crystal & symmetry & system & method & remark & result \\
\hline
bare monoclinic ZrO2(001) & - & surface Zr atom (bonded to 6 O, and to Cl of the adsorbate; 1.1 Å below the adsorbate-free surface's top heavy atom) beside reacted SiMe3Cl (split into C3H9Si (on O) and Cl (on Zr)), coverage 0.93 per nm² & r²SCAN on r²SCAN+rVV10 geometries & the surface is metastable, as it has a lower form; other products may be lower & Bader effective charge of zirconium in the ground state 2.61 e; Q$_{Bader}$ of Zr (final state, incl. core-hole charge) 2.64 e \\
HfZrO4 & Pc & La on Zr's site next to Y on Hf's site, polar orthorhombic phase, Hf and Zr in alternate (001) planes, charge 0 & r2SCAN meta-GGA & - & Bader charge of one Zr atom 3.0 Å from the defect center 2.65 e; mean net Bader charge of 2 oxygen atoms located 3.2 Å from the center of the defect (algebraically lower of 2 site types there) -1.35 e; O QTAIM charge (single atom, 3.2 Å from the defect centre, higher-valued of 2 site types there) -0.74 e; Bader charge of one O atom 3.5 Å from the defect center -1.33 e; Bader charge of one O atom 3.9 Å from the defect center -1.34 e; q$_{Bader}$(O) averaged over 2 atoms 4.0 Å from the defect center -1.35 e \\